Simulation summary

Q: What does HSE06 give for the silicon–oxygen complex (Si_In–Oᵢ) in bixbyite indium sesquioxide (charge +2, spin 1/2, on the In site with 6 O at a mean 2.19 Å, about C1 symmetry, nucleus: In with 6 O at 2.11 to 2.21 Å, 4.47 Å from the atom with the most spin) (remark: the isotropic part lacks core polarization)?
A: The isotropic part of the ¹¹⁵In hyperfine interaction is -19.6 MHz and the b(¹¹⁵In) (A∥ = a + 2b) is 1.53 MHz.

Task: estimate the r²SCAN result for an extra Na atom in phosphosilicate glass with one P to eight Si (charge +1, Fermi level at mid-gap, mean over cells' lowest sites) (remark: not checked against measurements; the glass is a bond-switching model).
Answer: solution energy with bulk sodium as the reference state -2.07 eV and E_sol vs. isolated Na atom -3.15 eV